Computed values

When a sheet of HfZrS2TeSe is calculated with DFT-r2SCAN (remark: doubtful: it includes the strain energy of another functional's geometry), the energy of mixing from HfZrS2Se2 and HfZrS2Te2 as such sheets is 1.654 meV/atom.

We ran SevenNet-0 (machine-learned potential) on a 2D sheet of Hf2Zr2S4TeSe3 and found that its energy of mixing from HfZrS2Se2 and HfZrS2Te2 as such sheets is -11.40 meV/atom.